When WMoS2Se2 (P-6m2) is calculated with GFN1-xTB (tight binding), the direction-averaged hole mass m_h (harmonic mean) is 1.048 m_0, the G_Hill is 29.96 GPa, the VRH Young's modulus is 75.84 GPa, the elastic constant C11 is 166.7 GPa and the elastic constant C12 is 31.82 GPa.
We ran PBEsol on BaSrTi2O6 (Fm-3m) ((001) in-plane biaxial strain of -2.4%) (remark: doubtful) and found that its direction-averaged hole mass m_h (harmonic mean) is 1.128 m_0.
We ran PBE on K2TiMoO6 (Amm2) and found that its direction-averaged hole mass m_h (harmonic mean) is 1.802 m_0.
When BaSr2Ti3O9 (P4/mmm) (uniaxial strain ε = +1.5% along [110]) is calculated with LAK, the direction-averaged hole mass m_h (harmonic mean) is 1.219 m_0.
We ran PBEsol on cubic perovskite CsSnBr3 (remark: doubtful: the gap is so narrow that the bands may be inverted) and found that its direction-averaged hole mass m_h (harmonic mean) is 0.029 m_0.
We ran PBEsol on In2AlGaO6 (Cm) (+0.75% biaxial strain in the (001) plane) (remark: doubtful) and found that its direction-averaged hole mass m_h (harmonic mean) is 6.088 m_0.
When MgZn4O5 (Imm2) (+2.4% uniaxial strain along [010]) is calculated with PBEsol (remark: doubtful), the direction-averaged hole mass m_h (harmonic mean) is 0.576 m_0.
We ran PBE on LaYAl2O6 (I-42m) (-3.6% uniaxial strain along [100], other dimensions held) and found that its direction-averaged hole mass m_h (harmonic mean) is 0.965 m_0.